{"formula": "P1 Pd1 Rh1", "sg": "F-43m, No. 216", "xc": "r2SCAN", "formation energy [eV atom⁻¹]": -0.6}
{"formula": "Ca1 F6 Zn2", "sg": "P-31m, No. 162", "xc": "r²SCAN shifted to the HSE06 gap", "n∞": 1.46, "ε_inf": 2.12, "n(589 nm)": 1.46, "long-wavelength refractive-index anisotropy": 0.013, "optical birefringence at 589 nm": 0.014, "Abbe number": 98}
{"formula": "Au2 Ga1 Zr1", "sg": "Fm-3m, No. 225", "xc": "r2SCAN", "unscreened free-electron (Drude) plasma energy [eV]": 5.64, "first (lowest) plasmon energy [eV]": 12.88, "plasmonic quality factor −ε1/ε2 at 633 nm": 0.51, "total solar absorptance of an opaque surface [%]": 37, "fraction of daylight transmitted by a 10-nm-thick film [%]": 26, "interband ε2 averaged over 800–2500 nm": 29}
{"formula": "Ag1 As1 Pd6", "sg": "C2/m, No. 12", "xc": "r2SCAN", "colour parameter L*": 81, "CIELAB red-green coordinate a*": 1, "b* coordinate in CIELAB colour space": 5, "C*ab": 5}